First-principles data

r²SCAN gives HfIr2 [No. 141] a calculated E_gap of 0.0 eV. HSE predicts that Rh2FeSi [I4/mmm] has a calculated E_gap of 0.0 eV. HSE gives LuHSe [No. 187] a calculated E_gap of 2.2 eV. r²SCAN gives Rh2SiSb [No. 26] a calculated E_gap of 0.0 eV. r²SCAN predicts that ZrFe2BC [Cmcm] has a calculated E_gap of 0.0 eV. HSE predicts that Li2LaTbO2Se2 [No. 99] (remark: 4f levels left out) has a calculated E_gap of 3.5 eV. HSE predicts that Ba3IrN3 [No. 176] has a calculated E_gap of 0.0 eV. HSE gives K3Cr11S18 [No. 12] a calculated E_gap of 2.1 eV. r²SCAN predicts that CoNiPd2 [No. 123] has a calculated E_gap of 0.0 eV. r²SCAN predicts that Ag2Ru2O7 [No. 227] has a calculated E_gap of 0.0 eV. HSE predicts that C12H10CdN2O4 [No. 98] has a calculated E_gap of 4.0 eV. HSE gives Li4MnCl6F [No. 119] a calculated E_gap of 1.4 eV.